Formula, Symmetry, Method, Calculated gap between the highest occupied and lowest unoccupied levels [eV]
In3PAsSb, Cm, r2SCAN, 0.149